Simulation summary

CoIrBe₂ [Fm3̄m, no. 225], double counting: fixed, kelvin: 600 | PBEsol+DMFT at 600 K with a fixed double counting | magnetic-ion share of the DMFT DOS at the gap edge where that share is smaller (0 if gapless or if a wide band sets the gap) 0.0 %
FeHPO₄ [P2₁, no. 4] | r2SCAN+U+rVV10 | ρ_calc 3.54 g/cm3 | energy above the lowest-energy combination of other phases 41 meV per atom
AuGaTe₂ [Ibam, no. 72] | HSE06 with spin-orbit coupling | HSE06+SOC band gap 0.32 eV | spin splitting at the top of the valence band with the HSE06 hybrid functional 0.000 meV | αR (VBM, HSE06) 0.00 eV Å | HSE06 spin splitting at the conduction band minimum 0.000 meV | HSE06 conduction-band-edge Rashba constant 0.00 eV Å | valence-band-edge valley splitting calculated with HSE06 0.000 meV
LiNi₂Si [Fm3̄m, no. 225] | PBE | ρ_calc 5.94 g/cm3 | energy above the lowest-energy combination of other phases -93 meV per atom | crystal binding energy relative to isolated atoms 4.43 eV/atom | density of states at the Fermi energy 0.57 per eV per atom
La2H3Se [P-3m1], compare: mixture | PBE | V_atom (PBE) 16.69 Å^3/atom | PBE formation energy -1.022 eV/atom
TiBe₂C₂ [P3̄m1, no. 164] | r²SCAN | ΔEf -0.54 eV/atom
trimolybdenum phosphide [I4̄2m, no. 121] | PBE | magnetic moment 0.00 μB per atom
VSO₄ [Cmcm, no. 63] | r2SCAN+U | ΔEf -1.87 eV/atom
Na2Mg3Pb2 [Ibam] | r²SCAN | magnetic moment 0.00 μB per atom
ThTaO₃(BO₃) [Cmcm, no. 63] | HSE06 | computed smallest valence-to-conduction band separation at the same k-point 5.46 eV
Pb₂HfSe₄ [Pbam, no. 55] | HSE06+D3 | ΔEf -0.96 eV/atom
Na₃AgO₂ [Ibam, no. 72] | HSE06 | computed smallest valence-to-conduction band separation at the same k-point 2.48 eV
Tl2OsSbO6 [Imm2] | r²SCAN | ρ_calc 9.37 g/cm3 | crystal binding energy relative to isolated atoms 4.37 eV/atom | density of states at the Fermi energy 0.028 per eV per atom
U₂B₂C [R3̄m, no. 166] | r²SCAN | average volume per atom 12.5 Å^3/atom
Sr₂ThTiO₆ [P2₁/c, no. 14] | r²SCAN | ΔEf -3.48 eV/atom
In₄PbBi₄ [P3m1, no. 156] | r²SCAN | magnetic moment 0.00 μB per atom
graphite fluoride (CF) [P3̄m1, no. 164] | HSE06 | computed band gap Eg 4.69 eV; vs observed: CF (fluorographene): optical gap = 3.1 eV (fluorinated graphene paper, approximate, optical transmission)
holmium oxybromide [P4/nmm, no. 129] | r2SCAN+rVV10 (remark: 4f moments left out) | magnetic moment 0.00 μB per atom
iron(II) oxide [I4₁/acd, no. 142] | a study of an altermagnet's splitting in HSE06 (with r2SCAN+U's k-mesh correction) (remark: from a coarse k-mesh) | mean AM spin splitting at the HSE06 level 0.481 eV
palladium trichloride [P3₁12, no. 151] | HSE06 | computed smallest valence-to-conduction band separation at the same k-point 1.49 eV
Ra₂LaOsO₆ [Fm3̄m, no. 225] | HSE06 | computed band gap Eg 1.98 eV
Ba₃Si₂B₆O₁₆ [P1̄, no. 2] | DD-r2SCANH with spin-orbit coupling | difference between the lowest direct and fundamental band gaps (E_dir − Eg) in DD-r2SCANH 0.09 eV
hexagonal cesium magnesium chloride [P6₃/mmc, no. 194] | PBE | ΔEf -2.01 eV/atom
Sr₂MnReO₆ [P2₁/c, no. 14] | r2SCAN+U | highest magnetic moment on any atom 4.14 Bohr magnetons | magnetization 0.36 T | magnitude of the spin polarization at the Fermi level 100 % | min(E_non-FM) − EFM 50 meV per magnetic atom; vs observed: saturation moment per atom = 0.28 μB (double perovskite, 4.2 K, at 5 T)